{"formula": "C2H12MoN6O4", "sg": "P21/m", "xc": "r²SCAN+rVV10", "shortest N–H bond length [Å]": 1.01, "shortest C–N bond length [Å]": 1.33, "shortest Mo–O bond length [Å]": 1.76}
{"formula": "CsHTe", "sg": "Amm2", "xc": "HSE06", "calculated minimum vertical gap between the valence and conduction bands [eV]": 1.63, "calculated band-gap energy (incl. SOC) [eV]": 1.12, "calculated minimum direct band gap with spin-orbit coupling [eV]": 1.43}
{"formula": "ScFeGe", "sg": "Pnma", "xc": "r2SCAN", "partial DOS of Sc 3d states at E_F per eV and Sc atom": 0.63, "partial DOS of Fe 3d states at E_F per eV and Fe atom": 0.90, "partial DOS of Ge 4s states at E_F per eV and Ge atom": 0.010, "partial DOS of Ge 4p states at E_F per eV and Ge atom": 0.23}
{"formula": "ScNi6Si6", "sg": "P6/mmm", "xc": "r2SCAN", "shortest Si–Si bond length [Å]": 2.33, "shortest Ni–Si bond length [Å]": 2.36, "shortest Sc–Si bond length [Å]": 2.60}
{"formula": "Zr5Ni4Al", "sg": "P4/m", "xc": "r2SCAN", "Bader volume averaged over Zr sites [Å3]": 15.5, "Bader volume averaged over Ni sites [Å3]": 18.9, "Bader volume averaged over Al sites [Å3]": 17.2}
{"formula": "LaAl8", "sg": "I4/mmm", "xc": "r2SCAN", "ρλ along the worst axis [×10⁻¹⁶ Ω m²]": 11.4}
{"formula": "anti-Th3P4-type Tb4Bi3", "xc": "r²SCAN+rVV10", "Bader volume averaged over Tb sites [Å3]": 20.7, "Bader volume averaged over Bi sites [Å3]": 40.6}
{"formula": "KBaYSi2O7", "sg": "P21/c", "xc": "r2SCAN", "Bader volume averaged over K sites [Å3]": 20.0, "Bader volume averaged over Ba sites [Å3]": 23.5, "Bader volume averaged over Y sites [Å3]": 12.5, "Bader volume averaged over Si sites [Å3]": 2.8, "Bader volume averaged over O sites [Å3]": 16.5}